Simulation summary

| compound | space group | system | method | remark | ΔEf [eV] |
|---|---|---|---|---|---|
| NbMoS2Se2 | P-6m2 | neutral molybdenum-on-niobium antisite defect, pure-element reservoirs, 24-atom supercell | optB88-vdW | doubtful: it includes the strain energy of another functional's geometry | 0.6 |
| β-Ge3N4 | P63/m | neutral Ge interstitial, 28-atom cell, Ge-rich | PBEsol | - | 4.3 |
| ordered MoS1.75Se0.25 | P3m1 | neutral hydrogen interstitial, pure-element reservoirs, 48-atom supercell | r2SCAN | doubtful: it includes the strain energy of another functional's geometry | 1.8 |
| GeSi2 | C2/m | neutral germanium vacancy (next to 3 Ge and 1 Si), germanium-rich, 72 atoms/cell | rev-vdW-DF2 | doubtful: it includes the strain energy of another functional's geometry | 2.1 |
| ordered Mg0.5Zn0.5GeO3 | R3 | neutral germanium-on-magnesium antisite defect, pure-element reservoirs, 40-atom supercell | PBEsol | - | 5.2 |
| LaYAl2O6 | R32 | neutral yttrium vacancy, pure-element reservoirs, 40-atom supercell | SevenNet-l3i5+D3(BJ) (machine-learned potential) | - | 11.9 |
| ordered Hf0.75Zr0.25O2 | I-42m | neutral oxygen vacancy (site 1 of 2), pure-element reservoirs, 24-atom supercell | r2SCAN | - | 6.5 |
| ordered HfSSe0.5Te0.5 | Pm | neutral tellurium vacancy, pure-element reservoirs, 24-atom supercell | PET-MAD-S 1.6 (machine-learned potential) | doubtful: it includes the strain energy of another functional's geometry | 2.2 |